Simulation summary

Compound  Space group  System  Functional  Remark  Result  observed
MoSTe  -  tungsten dopant on a molybdenum site (WMo) (8-fold site) in a sheet, site fraction 1/12  HSE06  doubtful: it includes the strain energy of another functional's geometry  substitution energy 0.46 eV  -
tetragonal SrAgTeF (100) surface  P4/nmm, No. 129  film 4.3 angstroms in thickness  GW (G0W0 from r2SCAN)  -  computed smallest direct gap 2.836 eV  -
monoclinic Si3Ge2Sn (010) surface  Cm, No. 8  8.0 Å thick hydrogen-passivated film  sX-LDA  -  ionization potential 4.87 eV  -
NaAlSe2  I4/mcm  -  SevenNet-l3i5 (machine-learned potential)  -  formation energy per atom -1.04 eV atom⁻¹  -
CsPbTlCl6  P312  (11-20) surface, 3.6 Å film  r²SCAN  -  electron affinity (EA) 4.28 eV  -
monoclinic Gd2Si2O7  P21/c, No. 14  -  r²SCAN  -  max. atomic spin moment ms 6.921 μ_B  -
tetragonal Pt2Ag3 (101) surface  I4/mmm, No. 139  film 11.0 angstroms in thickness  HSE06  -  work function φ 4.71 eV  -
monoclinic ScHf2TaC4  P2/m, No. 10  neutral scandium-on-tantalum antisite (ScTa), calculated in a cell of 32 atoms  HSEsol  -  average DOS within approximately ±0.4 eV of the Fermi level 0.174 states/eV per atom  -
AlSb  P42/mnm  (100) surface, 11.2 Å film  PBEsol  -  ionization potential 5.01 eV  AlSb (F-43m): ionisation energy 5.2 eV
orthorhombic Hf5ZrSn2Ge  Amm2, No. 38  -  TM  -  average DOS within approximately ±0.4 eV of the Fermi level 0.455 states/eV per atom; excess enthalpy over a mechanical mixture of P-62m Hf6Sn2Ge and P-62m Zr6Sn2Ge 14.11 meV per atom  -
Ni3Cu2Ga  Cmmm  (100) surface, 3.7 Å film  MACE-MPA-0 (machine-learned potential)  -  γ_surf 1.66 J/m^2  -
hexagonal La2Zn6Ge3 (10-10) surface  P-62m, No. 189  film 19.7 angstroms in thickness  BEEF-vdW  doubtful: it includes the strain energy of another functional's geometry  γ_surf 1.03 J/m^2  -
tetragonal Nb3WMo4  P4/mmm, No. 123  titanium dopant on a tungsten site (TiW), site fraction 1/4  TM  -  average DOS within approximately ±0.4 eV of the Fermi level 0.667 states/eV per atom  -
tetragonal ZrTaSi (001) surface  I4/mmm, No. 139  film 7.3 angstroms in thickness  PBEsol  -  work function φ 3.21 eV  -
orthorhombic Sn3Ge8Si  Pmm2, No. 25  indium dopant on a tin site (InSn) (next to 2 Si and 2 Sn), site fraction 1/12  PBEsol  -  substitution energy 0.11 eV  -
orthorhombic Cu2SnSeTe2  Cmc21, No. 36  -  SCAN  doubtful: it includes the strain energy of another functional's geometry  formation energy per atom -0.15 eV atom⁻¹  -